Calculated properties

bilayer of GaSe-type GaInSe2 (Se-Ga-In-Se from the bottom) on GaSe-type GaInSe2 (Se-In-Ga-Se from the bottom) in AbbA AccA stacking, stacking listed bottom to top, anions in uppercase; rev-vdW-DF2 (remark: not checked against measurements; sensitive to the choice of valence shells); relative stacking energy (reference: AbbA BaaB): 75.81 meV per unit cell; vertical separation between the closest atomic planes of neighboring layers: 3.863 Å